DFT results

compound, symmetry, method, calculated band gap [eV]
rhombohedral cadmium mercury telluride (Cd₃Hg₂Te₅), "R3m, rhombohedral", PBEsol+D3, 0.2